Computed values

At the transition-state theory on RPBE//r²SCAN+rVV10 level, the etch step (*O)3Si(CH3) + HF(g) + H2O(g) → (*O)2SiF(CH3) + *OH + H2O(g) (HF breaking the Si-O back bond, with H2O as the proton's relay) on a-SiO2 surface at a coverage of 4.1 Si-CH3 nm⁻² (at the Si that starts bonded to O at 1.62, O at 1.64, O at 1.67 and C at 1.85 Å, whose 1.62 Å bond breaks, 1.45 nm² cell) (remark: r2SCAN+rVV10 missed its lab check on barriers; may include the release of crowding strain; one patch of a glass that a learned potential made; one site of one small amorphous model) shows a log10 of the rate constant of crossing the barrier in s⁻¹ (from the adsorbed state, 25 °C) of -9.6, a log10 of the rate constant of crossing the barrier in s⁻¹ (from the adsorbed state, 250 °C) of -0.9 and a log10 of the rate constant of crossing the barrier in s⁻¹ (from the adsorbed state, 600 °C) of 3.6.